First-principles data

| compound | space group | case | theory | remark | result | measured |
|---|---|---|---|---|---|---|
| sphalerite-type CdSe | - | (110)-oriented surface | band alignment in G0W0 (on r2SCAN's bands) | - | ionisation energy by G0W0 6.81 eV; electron affinity by G0W0 at the most stable face 5.07 eV | CdSe (phase not stated): ionisation energy = 6.62 eV (single crystal, (110) face, 1x1 surface); CdSe (wurtzite, P63mc): electron affinity = 4.95 eV (300 K) |
| tetragonal BiAgOTe | P4/nmm | (100)-oriented surface | band alignment in G0W0 (on r2SCAN's bands) | about 0.6 eV more on a face of like energy | ionisation energy by G0W0 4.81 eV; electron affinity by G0W0 at the most stable face 4.16 eV | - |
| tetragonal ZnCdTe2 | I-42d | (110)-oriented surface | band alignment in G0W0 (on r2SCAN's bands) | - | ionisation energy by G0W0 6.24 eV; electron affinity by G0W0 at the most stable face 4.18 eV | - |
| Pb3(AsO4)2 | P21/c | (010) surface | G₀W₀@r2SCAN, with the vacuum from r2SCAN | - | ionisation energy by G0W0 7.85 eV; electron affinity by G0W0 2.46 eV | - |